Simulation summary

At the HSE06 hybrid DFT level, PdGeF6 (R-3) shows a largest atomic moment of 1.52 μB, a magnetisation of 0.00 T and a lead of parallel spins over the best other order of -3 meV per magnetic atom. At the r2SCAN+U+rVV10 level, MnKCs2Cl6 (I4/mmm) (remark: the magnetic order is undecided) shows a largest atomic moment of 3.75 μB, a magnetisation of 0.15 T and a lead of parallel spins over the best other order of 0.0 meV per magnetic atom. At the r2SCAN meta-GGA level, USi2 (I41/amd) (remark: the magnetic order is undecided) shows a largest atomic moment of 2.14 μB, a magnetisation of 0.00 T, a size of the spin polarisation at Fermi level of 0.0 % and a lead of parallel spins over the best other order of -2 meV per magnetic atom. According to r2SCAN meta-GGA, Mn3ZnO6 (R3) (remark: the magnetic order is undecided) has a largest atomic moment of 3.88 μB, a magnetisation of 0.12 T and a lead of parallel spins over the best other order of -45.8 meV per magnetic atom. At the r2SCAN meta-GGA level, RhZr2Hf (I-42m) shows a largest atomic moment of 0.12 μB, a magnetisation of 0.04 T, a size of the spin polarisation at Fermi level of 7 % and a lead of parallel spins over the best other order of 4 meV per magnetic atom. According to r2SCAN meta-GGA, SnMn2CdS4 (Cmmm) has a largest atomic moment of 4.46 μB, a magnetisation of 0.00 T and a lead of parallel spins over the best other order of -49 meV per magnetic atom. According to r2SCAN meta-GGA, V3Ti3Si2B (P-62m) has a largest atomic moment of 0.76 μB, a magnetisation of 0.00 T, a size of the spin polarisation at Fermi level of 0.0 % and a lead of parallel spins over the best other order of -0.7 meV per magnetic atom. At the r2SCAN meta-GGA level, CoHf4P (I422) shows a largest atomic moment of 1.24 μB, a magnetisation of 0.00 T, a size of the spin polarisation at Fermi level of 0.0 % and a lead of parallel spins over the best other order of -85 meV per magnetic atom. According to r2SCAN+U, FeOF (P-6m2) has a largest atomic moment of 3.84 μB, a magnetisation of 0.00 T and a lead of parallel spins over the best other order of -269 meV per magnetic atom. Experimentally, FeOF (P42/mnm) has an ordered moment of 4.8 μB (for Fe, 4.2 K). According to r2SCAN+U, OsCrCa2O6 (R-3) has a largest atomic moment of 2.28 μB, a magnetisation of 0.00 T and a lead of parallel spins over the best other order of -173.1 meV per magnetic atom. According to r2SCAN meta-GGA, MnF3 (R-3c) has a largest atomic moment of 3.40 μB, a magnetisation of 0.85 T and a size of the spin polarisation at Fermi level of 100 %. In the lab, MnF3 (monoclinic, C2/c) shows an ordered moment of 4 μB (for Mn, neutron diffraction). At the r2SCAN+rVV10 level, V2CdSBr4 (P-3m1) shows a largest atomic moment of 2.41 μB, a magnetisation of 0.00 T and a lead of parallel spins over the best other order of -165.3 meV per magnetic atom. According to r2SCAN meta-GGA, NiRb5O2 (Immm) has a largest atomic moment of 0.87 μB, a magnetisation of 0.04 T, a size of the spin polarisation at Fermi level of 55 % and a lead of parallel spins over the best other order of 84 meV per magnetic atom. According to r2SCAN+U, MnSr2OF5 (C2/m) (remark: the magnetic order is undecided) has a largest atomic moment of 3.42 μB, a magnetisation of 0.41 T and a lead of parallel spins over the best other order of 0.1 meV per magnetic atom. At the r2SCAN+U level, RuMn2O6 (P42/mnm) shows a largest atomic moment of 2.79 μB, a magnetisation of 0.53 T and a size of the spin polarisation at Fermi level of 100 %. At the r2SCAN meta-GGA level, RuPtO4 (Cmmm) shows a largest atomic moment of 0.93 μB, a magnetisation of 0.00 T, a size of the spin polarisation at Fermi level of 0.0 % and a lead of parallel spins over the best other order of -83.9 meV per magnetic atom. According to r2SCAN+rVV10, TiCl3 (C2/m) has a largest atomic moment of 0.82 μB and a magnetisation of 0.13 T. According to r2SCAN meta-GGA, NaNiFeO4 (P2/m) (remark: the magnetic order is undecided) has a largest atomic moment of 3.87 μB, a magnetisation of 0.45 T, a size of the spin polarisation at Fermi level of 100 % and a lead of parallel spins over the best other order of 0.0 meV per magnetic atom. At the r2SCAN meta-GGA level, Mn5Zr5Si5H3 (Pmmn) shows a largest atomic moment of 2.41 μB, a magnetisation of 0.00 T, a size of the spin polarisation at Fermi level of 0.0 % and a lead of parallel spins over the best other order of -5 meV per magnetic atom. At the r2SCAN+U level, Fe2MnO4 (Cmcm) shows a largest atomic moment of 4.13 μB, a magnetisation of 0.00 T and a lead of parallel spins over the best other order of -140 meV per magnetic atom. Measurements on Fe2MnO4 (Fd-3m) find a saturation magnetisation of 0.52 T (298 K). Measurements on Fe2MnO4 (spinel, Fd-3m) find an ordered moment of 4.6 μB (for Mn, 4.2 K, tetrahedral A-site average, about 81% Mn, rest Fe, neutron diffraction). At the r2SCAN meta-GGA level, Fe2K2F13 (P-1) shows a largest atomic moment of 2.29 μB, a magnetisation of 0.00 T and a lead of parallel spins over the best other order of -19 meV per magnetic atom. According to r2SCAN+U, TiCuF6 (P4/mmm) has a largest atomic moment of 0.75 μB, a magnetisation of 0.00 T, a size of the spin polarisation at Fermi level of 0.0 % and a lead of parallel spins over the best other order of -84 meV per magnetic atom. According to r2SCAN+U, Mn2Li2O5 (C2) has a largest atomic moment of 2.65 μB, a magnetisation of 0.86 T and a lead of parallel spins over the best other order of 3 meV per magnetic atom. At the r2SCAN+U+rVV10 level, VCrICl3 (C2/c) shows a largest atomic moment of 3.40 μB, a magnetisation of 0.00 T and a lead of parallel spins over the best other order of -39 meV per magnetic atom.